Calculated properties

[one-shot HSE06 on r2SCAN+rVV10 orbitals and geometries] freestanding (100)-oriented nonpolar Pbcn Hf₀.₅Zr₀.₅O₂ thin film with a thickness of 6 cation layers, indexing cell: 4.9 × 5.7 × 5.2 Å, cation order: alternating Hf/Zr planes, H₂O coverage: 2 per 30 Å² cell on each face (remark: this method missed its lab check; sensitive to the arrangement of H; the k-mesh can miss a band edge): ionization energy (IE) from the bulk VBM to the mean vacuum level of the two faces = 8.25 eV
[r2SCAN+rVV10] Pca2_1 ZrO₂ (100) slab in vacuum (6 cation layers), polar axis along c, 1 O per surface replaced by 2 Cl each, per 26 Å² cell (remark: the same calculation in HSE06 missed its lab check; the k-mesh can miss a band edge): ionization energy (IE) from the bulk VBM to the mean vacuum level of the two faces = 8.54 eV
[one-shot HSE06 on r2SCAN+rVV10 orbitals and geometries] M-phase (P21/c) HfO₂ (011) film with 8 layers of metal ions and vacuum on both sides, biaxial strain ε = -3%, bare surfaces (remark: not checked against measurements; the k-mesh can miss a band edge): ionization energy averaged over both surfaces = 8.10 eV, electron affinity χ (two-surface average) = 2.22 eV, computed band gap (counting any surface states) = 5.9 eV
[r2SCAN+rVV10] a free-standing (001) film of 3 cation layers cut from α-PbO2-type (Pbcn) TiO2, indexed on a 4.5 × 5.5 × 4.9 Å cell, bare (remark: the same calculation in HSE06 missed its lab check; the k-mesh can miss a band edge): ionization energy (IE) from the bulk VBM to the mean vacuum level of the two faces = 7.50 eV